Compound  Symmetry  Case  Theory  V_rel(pair) − ΣV_rel(isolated defects) [Å^3]  Largest displacement among the host lattice atoms [Å]  Al Bader charge [e]  Shortest Al-Cu interatomic distance [Å]  Offset Δr(Al) from the lattice site [Å]  N Bader charge [e]
Cu  Fm-3m, #225  Al_Cu-N_i pair, 108-site cell, d_pair = 1.85 Å, 4 host neighbors in common, CN(N–Cu) = 5  DFT-r2SCAN  -0.6  0.15  1.95  2.46  0.16  -1.55